Calculated properties

Compound, Space group, System, Functional, Remark, "Effective activation energy at 300 °C of diffusion by the Ir vacancy, formation plus migration (along b) [eV]", "Effective activation energy at 300 °C of diffusion by the Si antisite-vacancy pair, formation plus migration (along b) [eV]", "Effective activation energy at 300 °C of diffusion by the divacancy, formation plus migration (along b) [eV]"
IrSi, Pnma, 0.2 at.% excess Ir, RPBE + dilute-defect thermodynamics, "the same calculation in r2SCAN missed its lab check on diffusion in compounds; the perfect crystal would probably distort at 0 K; a lower path may exist; the crystal distorts easily, so it may depend on the cell; may not be converged with the cell's size", 5.26, 9.53, 4.24